Ca6O5F [C2/m, No. 12] was studied in DFT-PBEsol, where its Debye temperature ΘD from the average sound velocity equals 628.5 K. Within DFT-PBEsol, AgPdLaMg [R3m, No. 160] is found to have a Debye temperature ΘD from the average sound velocity of 234.1 K. Within MACE-MPA-0 (machine-learned potential), ordered CdHf0.5Ti0.5O3 [R3, No. 146] is found to have a Debye temperature ΘD from the average sound velocity of 344.4 K. ZnNiY2 [P4/mmm, No. 123] was studied in DFT-PBEsol, where its Debye temperature ΘD from the average sound velocity equals 294.3 K. Within DFT-PBEsol, Mg2Cd2S3Te [R3m] is found to have a Debye temperature ΘD from the average sound velocity of 224.6 K. Sc2ZrS [C2/m] was studied in DFT-PBEsol, where its Debye temperature ΘD from the average sound velocity equals 303.8 K. Within DFT-PBEsol, ordered Zr0.5Ti0.5NiGe [R3m, No. 160] is found to have a Debye temperature ΘD from the average sound velocity of 463.4 K. Within DFT-r2SCAN, Ni2TiNa2S4 [C2/m, No. 12] is found to have a Debye temperature ΘD from the average sound velocity of 364.0 K. Sc6N5 [C2/m, No. 12] was studied in DFT-PBEsol, where its Debye temperature ΘD from the average sound velocity equals 812.2 K. Within PET-OMAD-S (machine-learned potential), IrRe3Ta4 [Pmmm, No. 47] is found to have a Debye temperature ΘD from the average sound velocity of 314.8 K. Within PBEsol0, ordered Mg0.75Cd0.25S [P-43m, No. 215] is found to have a Debye temperature ΘD from the average sound velocity of 310.4 K. Ru7NiSi12 [C222, No. 21] was studied in MACE-MPA-0 (machine-learned potential), where its Debye temperature ΘD from the average sound velocity equals 533.6 K. Cu2Ca2Si [C2/c, No. 15] was studied in DFT-PBEsol, where its Debye temperature ΘD from the average sound velocity equals 347.5 K. Bi2AgF8 [C2/m, No. 12] was studied in DFT-PBEsol, where its Debye temperature ΘD from the average sound velocity equals 250.0 K. Within DFT-r2SCAN, ordered LuTe0.5Se0.25S0.25 [P2/m, No. 10] is found to have a Debye temperature ΘD from the average sound velocity of 224.4 K. PbPd3Mg2 [C2/m, No. 12] was studied in DFT-PBEsol, where its Debye temperature ΘD from the average sound velocity equals 234.4 K.